Simulation summary

hybrid DFT (HSE06) gives Al3GaGe2O10 (space group Cm) (remark: doubtful: it includes the strain energy of another functional's geometry) a mixing energy relative to Ga₂GeO₅ and Al₂GeO₅ in the Cmcm structure of 5.474 meV/atom.